HISS run on Si (silicon), substitutional Bi next to the Cl interstitial (Bi_Si–Cl_i), net spin 1 μB at charge +1 and 0 μB at charge 0 (remark: it has rearranged away from the named sites; one charge is never the lowest (negative U); the pair isn't bound at some charges) finished: total mass-weighted distortion ΔQ (+1/0) = 3.98 amu^½ Å, largest atomic displacement between the +1 and 0 charge states = 0.42 Å
DD-r2SCAN run on monoclinic hafnium oxide [No. 14], Si-on-Hf substitution next to an O-site vacancy (Si_Hf–V_O), on the O site with 3 Hf neighbours at a mean 2.08 Å, net spin 0 μB at charge -2 and 1 μB at charge -3, in a metastable form at charge -2 (remark: it has rearranged away from the named sites; one charge is never the lowest (negative U)) finished: total mass-weighted distortion ΔQ (-2/-3) = 4.62 amu^½ Å, largest atomic displacement between the -2 and -3 charge states = 0.50 Å
HISS run on α-Al2O3 [R-3c], Au on Al's site, net spin 1 μB at charge +1 and 2 μB at charge 0 finished: total mass-weighted distortion ΔQ (+1/0) = 1.84 amu^½ Å, largest atomic displacement between the +1 and 0 charge states = 0.13 Å
r²SCAN run on 3C-silicon carbide, N interstitial (N_i), net spin 1 μB at charge 0 and 0 μB at charge -1 (remark: one charge would lose its carrier to a band) finished: total mass-weighted distortion ΔQ (0/-1) = 3.17 amu^½ Å, largest atomic displacement between the 0 and -1 charge states = 0.42 Å